Calculated properties

## Na3IrH6 (Pnma)
r²SCAN results
electron effective mass: 0.64 m_0

## C2H6Br2S (P21/c)
r²SCAN+SOC results
E_g (r2SCAN+SOC): 2.68 eV

## K3NaFe2O8 (P-3m1)
r²SCAN+U shifted to the HSE06 gap results
n(E ⊥ c) at 589 nm: 1.98
refractive index n in the crystallographic c direction at λ = 589 nm: 2.06

## Mg5AgIn2Ga2 (P4/mbm)
r²SCAN results
spectral width of the hyperbolic regime: 0.00 eV
mean imaginary dielectric constant ε₂ due to interband transitions at wavelengths of 800 to 2500 nm: 81

## TlAgPaTe3 (Cmcm)
r²SCAN+rVV10 results
enthalpy of formation: -0.70 eV/atom

## K3VO3S (P21/m)
r²SCAN results
energy spacing of the two uppermost valence bands: 0.00 eV

## CaMn2Si2 (I4/mmm)
r²SCAN results
intensity reflection coefficient at 450 nm: 45 %
intensity reflection coefficient at 550 nm: 56 %
intensity reflection coefficient at 633 nm: 52 %
intensity reflection coefficient at 650 nm: 50 %

## BiMnIn2Se6 (C2/c)
r²SCAN+rVV10 results
computed band gap including spin-orbit coupling: 0.00 eV

## Y3ZnGa3Ge2 (P-62m)
r²SCAN results
magnitude of e²qQ/h at the Ge site: 52.0 MHz
max. NQR freq. (Ge): 8.66 MHz

## BaSr2Ge4 (Immm)
r²SCAN results
resistivity × MFP, worst axis: 60.1 ×10⁻¹⁶ Ω m²

## LaScHfIr2 (I-4m2)
r²SCAN results
EFG tensor eigenvalue V_zz for La: 4.95 ×10²¹ V/m²
(V_xx − V_yy)/V_zz at the La site: 0.00
magnitude of e²qQ/h at the La site: 24.6 MHz
max. NQR freq. (La): 5.28 MHz
EFG tensor eigenvalue V_zz for Sc: 2.50 ×10²¹ V/m²
(V_xx − V_yy)/V_zz at the Sc site: 0.00

## Ti2TaC2 (C2/c)
r²SCAN results
enthalpy of formation: -0.81 eV/atom

## Cs2RbLaF6 (P21/c)
r²SCAN shifted to the HSE06 gap results
lowest photon energy with direct absorption coefficient α_dir ≥ 1 μm⁻¹: 8.57 eV
computed blueshift of the absorption onset from the bandgap: 0.42 eV
lowest photon energy with direct absorption coefficient α_dir ≥ 10 μm⁻¹: 9.23 eV
optical absorption coefficient for vertical transitions at a wavelength of 589 nm: 0.00 per μm
ideal solar conversion efficiency of a 0.5 micron thick PV cell without phonon-assisted absorption: 0.0 %

## Y2AlGe2 (Immm)
r²SCAN results
elastic modulus c11: 161 GPa
elastic modulus c12: 52.0 GPa
elastic modulus c13: 50.0 GPa
elastic modulus c22: 126 GPa
elastic modulus c23: 50.4 GPa
elastic modulus c33: 179 GPa

## YbH2P2O7 (C2/c)
r²SCAN results
imaginary part of the interband dielectric function at 3 eV: 0.90
imaginary part of the interband dielectric function at 5 eV: 0.16

## YRhAu2 (P4/mmm)
r²SCAN results
resistivity × MFP, worst axis: 43.3 ×10⁻¹⁶ Ω m²